Calculated properties

| formula | case | method | remark | result |
|---|---|---|---|---|
| Si-Ge bond breaking by OH⁻(aq) in SiGe modeled as a SiF3-GeH3 cluster | 3 additional explicit water molecules, 1 M etchant, associative mechanism | ωB97M-V/SMD//B3LYP-D4 | this method missed its lab check; in ωB97M-V/SMD it lies below a neighboring minimum, so is no barrier from that side | Gibbs energy of the second transition state relative to the separated reactants (2 H transfers, 25 °C) 16.9 kJ/mol; Gibbs energy of the fifth transition state relative to the separated reactants (H transfer, 25 °C) -44.5 kJ/mol |
| Cl-terminated Si(001)-(2×1) with rebonded SB steps | reaction Si2H6(g) + Cl* → SiH3* + SiH3Cl(g) (exchange with a surface group; the two bonds swap partners) at a surface Si atom that is rebonded to a step, surface cell area 4.73 nm² | r2SCAN+rVV10 | other bonds change too; the product isn't quite the equation's | zero-point correction to the reaction energy (from the separated reactants to the separated products) 0.03 eV |
| α-cristobalite SiO2(101) with 4.9 single silanols per nm² | C atom (in C7H11NZr; bonded to H, 2 C and Zr; one of 5 alike) of the adsorbed product of the step O-Zr(C5H5)(NMe2)2* + H → O-Zr(C5H5)(NMe2)* + HNMe2 (earlier: ZrCp(NMe2)3 binds at O-H and loses NMe2 as HNMe2), coverage 0.61 per nm² | r2SCAN ΔSCF on r2SCAN+rVV10 geometries | not checked against measurements; the product may have lower forms | core-level C 1s binding-energy shift (relative to C bonded to H, 2 C and Zr in gaseous ZrCp(NMe2)3) -0.16 eV; initial-state part of the C 1s shift (relative to C bonded to H, 2 C and Zr in gaseous ZrCp(NMe2)3) 0.44 eV; final-state (screening) part of the C 1s shift (relative to C bonded to H, 2 C and Zr in gaseous ZrCp(NMe2)3) -0.60 eV |
| clean ruthenium (0001) surface | (1-ethyl-1,4-cyclohexadiene)(ethylbenzene)ruthenium adsorbed on a full inhibitor layer of butylphosphonic acid (bound by BuPO3H2 → PC4H10O3* + ½ H2; 5.7 per nm²), less one molecule per cell,, 1.57 nm² surface unit cell | transition-state theory on rev-vdW-DF2//r2SCAN+rVV10 | not checked against measurements; the reference layer relaxed to a lower form; with estimated vibrations | log10 of the rate constant of molecular desorption in s⁻¹ (150 °C) 12.5 |
| an adlayer of NH2 on Pt(111) | 1.29 nm² cell | optB88-vdW//rev-vdW-DF2 | - | mean formation energy per adsorbate (0.8 per nm², against NH3(g) and H2(g)) -0.14 eV; mean formation energy per adsorbate (3.1 per nm², against NH3(g) and H2(g)) -0.04 eV; mean formation energy per adsorbate (4.7 per nm², against NH3(g) and H2(g)) 0.07 eV; mean formation energy per adsorbate (6.2 per nm², against NH3(g) and H2(g)) 0.15 eV; mean formation energy per adsorbate (9.3 per nm², against NH3(g) and H2(g)) 0.25 eV; mean formation energy per adsorbate (10.9 per nm², against NH3(g) and H2(g)) 0.31 eV |
| single gas-phase pair of neutral Mn and Hg atoms | lowest-energy electronic state found | scalar-relativistic r2SCAN | - | highest occupied orbital energy (0.7 Å apart) -4.05 eV; highest occupied orbital energy (0.8 Å apart) -3.96 eV; highest occupied orbital energy (0.9 Å apart) -4.03 eV; highest occupied orbital energy (1 Å apart) -4.25 eV; highest occupied orbital energy (1.1 Å apart) -4.62 eV; highest occupied orbital energy (1.2 Å apart) -4.60 eV |
| In-Ga-Zn oxide (amorphous, 1:3:6 metal atomic ratio) | Ga atom (neighbours O at 1.78, 1.85, 1.89 and 1.89 Å; nearest metal Zn at 3.06 Å; 3.43 Å from the defect) at an O vacancy holding one H (charge 0; as H on metal; the missing O was bonded to 2 Ga and 2 Zn; nearest metals Zn at 1.8 Å, Zn at 2.2 Å, Ga at 2.7 Å, Ga at 3.1 Å and Ga at 3.4 Å) | HSE06 on r2SCAN geometries | a learned potential made the glass; this form is never the stable one in HSE06 | net s spin on the atom (in its PAW sphere) 0.002 electrons; net p spin on the atom (in its PAW sphere) 0.002 electrons; net d spin on the atom (in its PAW sphere) 0.001 electrons |
| gas-phase reaction GeMe3(vinyl) → GeMe3 + vinyl | - | PBE0-D3(BJ) | - | Ge-C distance to the leaving ligand in the reactant 1.942 Å; total Wiberg-Mayer bond order to the leaving ligand 0.89; relaxed force constant of the bond that breaks 265 N/m; Bader charge on the leaving ligand in the reactant -0.44 e; electronic dissociation energy to unrelaxed fragments 392 kJ/mol |
| first transition state in the aqueous cleavage of the Si-Ge bond of Si(GeH3)(OH)2-GeH3 (a cluster model of SiGe) by HF2⁻ with NH4⁺ | 3 further explicit waters, etchant at 1 mol/L, its parts already together, associative path; at this point: Si-F forms | ωB97M-V/SMD//B3LYP-D4 | - | Si-Ge Wiberg bond order (bond to the leaving group) 0.92; intrinsic atomic orbital charge on the central Si 1.14 e; intrinsic atomic orbital charge on the leaving Ge 0.17 e; Si-F Wiberg bond order (forming bond) 0.19 |
| adsorbate-free Al(111) | Mo atom (bonded to 2 O and 2 Cl, and to 2 Al of the surface) of intact adsorbed MoO2Cl2, adsorbed at a surface density of 0.91 × 10¹⁴ per cm² | r2SCAN on r2SCAN+rVV10 geometries | partly dissociated, with a bond stretched by over 18%; at best metastable, as a reacted form is lower | Bader charge of Mo (ground state) 0.60 e; Bader charge of Mo (with the core hole, counting its charge) 0.34 e; adsorbate's gain of Bader electrons with the core hole (which overstates the charge transfer) 1.06 |
| substitutional Al on Ru sites at the RuAl(110)/TiN(111) interface (N-terminated TiN) | TiN strained 1.7% and -1.2% to fit a 13:21 surface-cell match at 11.3°, antisite density one per 1.64 nm² | DFT (r2SCAN) | not checked against measurements; an idealized interface, with no sites tried inside the TiN; the host has moments that may be an artifact | free-surface segregation energy from a substitutional site in bulk RuAl (negative if bound) (antisite atom on the RuAl fracture surface) -1.09 eV |
| In-Ga-Zn oxide (amorphous, 1:2:1 metal atomic ratio) | Ga atom (with a share of the trapped electrons; neighbours O at 1.88, 1.88 and 1.89 Å; nearest metal In at 2.67 Å; 1.57 Å from the defect) at an O vacancy (charge 0; the missing O was bonded to 1 In, 2 Ga and 1 Zn; nearest metals Ga at 1.6 Å, In at 1.6 Å, Zn at 1.9 Å, Ga at 3.2 Å and Ga at 3.2 Å) | DFT (r2SCAN) | not checked against measurements; a learned potential made the glass; includes a lasting rearrangement of the glass; with the core hole its sign may differ | initial-state Ga 1s binding-energy shift (relative to its element's mean in the defect-free film) 0.13 eV; initial-state Ga 1s binding-energy shift (relative to the same atom without the defect) 0.21 eV |